Crystal, Space group, System, Functional, Remark, Result
diamond-cubic Ge, No. 227, "point defect W_{Ge}, on 1 of 54 sublattice sites", r2SCAN+D3(BJ)-ATM, "doubtful: a missing or small moment may come from starting with too little spin, or none", calculated electronic gap between occupied and empty levels 0.000 eV
NiPt2Ru3, No. 156, "(11-20) surface plane, 4.1-Å-thick slab", DFT (r2SCAN), -, net magnetization 0.57 μB per atom
Rb2NbO3F, -, "(100) film, about 10 Å thick, with Na for the outermost Rb", DFT (PBEsol), -, mean nearest-neighbor separation 2.144 Å; vertical height h between the lowest and highest atoms 8.517 Å; distance from a substituted site to the nearest host atom in the film 2.274 Å
CrSn2, Fddd, -, DFT (PBEsol), not the ground state, average volume per atom 20.5 Å³ per atom